Q: What does Boltzmann equation in r²SCAN give for AgCd$_2$AlSe$_4$ (space group I$\bar{4}$2m, no. 121)?
A: The share of the lattice thermal conductivity that is tunnelling between modes at 300 K by the Boltzmann equation in r2SCAN is 4.85 %, the ratio of the best direction's lattice thermal conductivity to the worst's at 300 K by the Boltzmann equation in r2SCAN is 1.00, the lattice thermal conductivity in its worst direction at 300 K by the Boltzmann equation in r2SCAN is 1.93 W/(m K), the mean width of the phonons, as a share of their frequency, at 300 K by the Boltzmann equation in r2SCAN is 3.46 % and the mean lattice thermal conductivity in r2SCAN at 300 K is 1.94 W/(m K).

Q: What does r²SCAN+rVV10 give for a (110)-oriented surface of Ag$_2$GeTe$_3$ (space group Cmc2$_1$, no. 36)?
A: The surface energy is 0.3 J/m².

Q: What does r²SCAN+U give for BaTbCuO$_2$(BO$_3$) (space group P4bm, no. 100)?
A: The bulk modulus is 122 GPa.

Q: What does r²SCAN+U give for GdYV$_2$O$_8$ (space group I$\bar{4}$m2, no. 119)?
A: The bulk modulus is 137 GPa.

Q: What does r²SCANh give for ordered BaHf$_{0.125}$Ti$_{0.875}$O$_3$ (space group I4mm, no. 107)?
A: The calculated band gap is 3.1 eV.

Task: estimate the perturbation theory (r²SCAN) result for Mg$_2$SbN$_3$ (space group C2/m, no. 12) (temperature: 600, bands: hse06, carriers: holes, doping: 19).
Answer: electronic permittivity, as AMSET was given it 5.7

Task: estimate the DFT (r2SCAN) result for Cs$_2$Cu$_2$TiSe$_4$ (space group P4$_2$/mcm, no. 132).
Answer: shear modulus 19 GPa and Young's modulus 48 GPa

Task: estimate the r²SCAN+rVV10 result for a (11$\bar{2}$3)-oriented surface of Rb$_3$Ga$_2$As$_2$ (space group R$\bar{3}$m, no. 166).
Answer: work function 2.0 eV